First-principles data

a free-standing (011) film of 8 cation layers cut from polar orthorhombic (Pca21) HfO2, polar axis c, with 1 × (O replaced by 2 Cl) on each face per 37 Å² cell / r²SCAN+rVV10 (remark: not checked against measurements; it may have no barrier to the lower form; only metastable) / cation interlayer distance d_1,2, counted from the positive polar face 1.523 Å / cation interlayer distance d_2,3, counted from the positive polar face 1.928 Å / cation interlayer distance d_3,4, counted from the positive polar face 1.745 Å / cation interlayer distance d_4,5, counted from the positive polar face 1.829 Å / cation interlayer distance d_5,6, counted from the positive polar face 1.736 Å / cation interlayer distance d_6,7, counted from the positive polar face 2.020 Å
freestanding Hf0.5Zr0.5O2 membrane with (100) faces and 6 cation layers, derived from the monoclinic P21/c polymorph, interleaved Hf and Zr planes, top and bottom surfaces each with 2 NH3 adsorbed per 27 Å² cell / r²SCAN+rVV10 (remark: not checked against measurements) / cation layer 1–2 spacing (surface layer = 1, avg. of both sides) 2.217 Å / cation layer 2–3 spacing (surface layer = 1, avg. of both sides) 2.793 Å / cation layer 3–4 spacing (surface layer = 1, avg. of both sides) 2.242 Å
freestanding ZrO2 membrane with (-111) faces and 5 cation layers, derived from the monoclinic P21/c polymorph, biaxially strained by -3%, no adsorbates / r²SCAN+rVV10 (remark: not checked against measurements) / cation layer 1–2 spacing (surface layer = 1, avg. of both sides) 3.215 Å / cation layer 2–3 spacing (surface layer = 1, avg. of both sides) 3.210 Å
a free-standing (010) film of 10 cation layers cut from β (C2/m) Ga2O3, indexed on a 12.2 × 3.0 × 5.8 Å cell, with 2 NH3 taken up on each face per 69 Å² cell / r²SCAN+rVV10 (remark: not checked against measurements) / cation layer 1–2 spacing (surface layer = 1, avg. of both sides) 1.329 Å / cation layer 2–3 spacing (surface layer = 1, avg. of both sides) 1.644 Å / cation layer 3–4 spacing (surface layer = 1, avg. of both sides) 1.473 Å / cation layer 4–5 spacing (surface layer = 1, avg. of both sides) 1.554 Å / cation layer 5–6 spacing (surface layer = 1, avg. of both sides) 1.495 Å
free-standing wurtzite (P6_3mc) GaN(10-10) slab with 3 cation layers, adsorbate-free / r²SCAN+rVV10 (remark: not checked against measurements) / cation layer 1–2 spacing (surface layer = 1, avg. of both sides) 2.672 Å
freestanding rutile-type TiO2 (P42/mnm) nanosheet with (101) faces and a thickness of 6 cation layers, 2×1 supercell, 2 × (NH substituted for O) per 50 Å² cell on each surface / r²SCAN+rVV10 (remark: not checked against measurements) / cation layer 1–2 spacing (surface layer = 1, avg. of both sides) 2.376 Å / cation layer 2–3 spacing (surface layer = 1, avg. of both sides) 2.484 Å / cation layer 3–4 spacing (surface layer = 1, avg. of both sides) 2.472 Å
free-standing (01-11) film of 6 cation layers cut from hexagonal (P-3m1) La2O3, indexed with a = 3.9 Å, b = 3.9 Å, c = 6.1 Å, no adsorbates / r²SCAN+rVV10 (remark: not checked against measurements) / cation layer 1–2 spacing (surface layer = 1, avg. of both sides) 2.921 Å / cation layer 2–3 spacing (surface layer = 1, avg. of both sides) 2.990 Å / cation layer 3–4 spacing (surface layer = 1, avg. of both sides) 2.955 Å